[DFT (PBEsol)] Pt3ZnTi8 (space group C2/m, no. 12): average volume per atom = 15.5 Å³ per atom
[PET-OMat-S (machine-learned potential)] ZnAuPd (space group Cm, no. 8), -1.5% biaxial strain parallel to (001): average volume per atom = 15.6 Å³ per atom
[PET-MAD-S 1.6 (machine-learned potential)] PtPdSr2 (space group R3m, no. 160), cell parameters taken from Sr2PdCu: lowest optical phonon frequency at Γ (imaginary shown as negative) = 63.02 cm^-1
[PBE0] CaLiP (space group P-6m2, no. 187): calculated lowest direct bandgap = 2.754 eV
[r2SCAN meta-GGA] YB6 (space group Pm-3m, no. 221): lowest optical phonon frequency at Γ (imaginary shown as negative) = 117.5 cm^-1
[GW (G₀W₀@r2SCAN)] Pb5SSe4 (space group R3m, no. 160): calculated lowest direct bandgap = 1.938 eV
[r2SCAN meta-GGA] Al5P3As2 (space group R3m, no. 160), +2.4% biaxial strain parallel to (0001): elastic strain energy = 14.09 meV per atom, avg. in-plane stress (+ = tension) = 4.249 GPa
[vdW-DF3-opt2] SnHg (space group Pm-3m, no. 221): N(E) within ~0.2 eV of EF = 0.451 states/eV per atom, Fermi velocity averaged over the Fermi surface = 12.47 10⁵ m/s
[DFT (PBEsol)] SrNi2Si2N (space group I4/mmm): compression modulus = 136 GPa
[HSE06+D3] PtHgCl6 (space group C2/m, no. 12), uniaxial [001] strain of -1.5%: longest Hg–X distance (X = first-shell neighbor) = 2.896 Å, mean strain normal to the load axis = 0.442 %
[N12] Sc2InAl3N6 (space group P3m1): mh* (harmonic average over directions) = 0.657 mₑ
[r2SCAN+D3(BJ)] Ga2Sc2LuN5 (space group R-3m, no. 166): calculated Eg = 1.28 eV